First-principles data

[r²SCAN] KAuBr3, (100) film, about 11 Å thick (on the ordered crystal's own axes): electron affinity χ = 5.07 eV
[LDA] YAuSi (P31m): density of states N(E) averaged over approximately EF ± 0.4 eV = 0.226 states/eV per atom
[HSE] SnGeSi8 (Cm): calculated electronic band gap = 0.78 eV
[GGA-PBEsol] Mg2Rh5NiB2 (P4/mbm), neutral Mg vacancy, 40-atom cell: density of states N(E) averaged over approximately EF ± 0.4 eV = 0.729 states/eV per atom, spin polarisation in the vicinity of the Fermi level = -20.24 %
[HSE12s+SOC] BaSr2Zn, (110)-cut slab, about 8 Å thick (on the ordered crystal's own axes): density of states N(E) averaged over approximately EF ± 0.2 eV = 1.032 states/eV per atom
[OFR2] Ba2NbIrO6 (Fm-3m, no. 225), Ba-site Y (YBa), 1 in 6 (remark: doubtful: it includes the strain energy of another functional's geometry): substitution energy E_sub = 1.22 eV
[AM05] ScAgCuIn (F-43m), (110) surface, 11.5 Å film: electron work function = 3.84 eV
[r²SCAN] V4FeGe3 (C2/c), Co substituting for Fe, 1 in 4: lattice constant a = 10.62 angstrom, cell length b = 9.489 angstrom, c-axis lattice parameter = 4.772 angstrom